DFT results

NdOs4As12 (Im-3) by r2SCAN -> Nd 5d partial density of states at the Fermi level per eV per Nd atom 0.15, Os 5d partial density of states at the Fermi level per eV per Os atom 0.89, As 4s partial density of states at the Fermi level per eV per As atom 0.012, As 4p partial density of states at the Fermi level per eV per As atom 0.37
Ni2Rh2AsP (P4mm) by r2SCAN -> Ni 3d partial density of states at the Fermi level per eV per Ni atom 0.14, Rh 4d partial density of states at the Fermi level per eV per Rh atom 0.13, As 4s partial density of states at the Fermi level per eV per As atom 0.019, As 4p partial density of states at the Fermi level per eV per As atom 0.083, P 3p partial density of states at the Fermi level per eV per P atom 0.092